compound & space group & functional & result \\
\hline
AuCs3Po & P63/m, #176 & r2SCAN+rVV10 & Au 5d projected DOS at the Fermi level (states/eV per Au atom) 0.029; Po 6p projected DOS at the Fermi level (states/eV per Po atom) 0.064 \\
BaAuP & P63/mmc & r2SCAN+rVV10 & shear modulus 39.3 GPa; Young's modulus 98.8 GPa; Poisson ratio 0.26; theoretical density 7.98 g/cm³; K 66.6 GPa; universal anisotropy index (5G_V/G_R + K_V/K_R − 6) 0.17 \\
CdNa4P2 & R-3m, #166 & HSE06 & computed bandgap energy 1.46 eV \\
Br8Co2Rb3 & R-3m, #166 & HSE06 & largest unsigned sphere-projected magnetic moment among cobalt sites 2.50 μ_B \\